compound; system; theory; remark; molecular adsorption energy (negative if bound) [eV]
amorphous SiO2 surface with an OH density of 4.1 nm⁻²; "bis(ethylcyclopentadienyl)ruthenium adsorbed on a full inhibitor layer of tris(dimethylamino)(methyl)silane (bound by SiMe(NMe2)3 + H* → SiC5H15N2* + C2H7N; 1.4 per nm²), slab cell with a surface area of 1.45 nm²"; rev-vdW-DF2//r2SCAN+rVV10; "not checked against measurements; one patch of a glass that a learned potential made; the slab has a lower form"; -0.81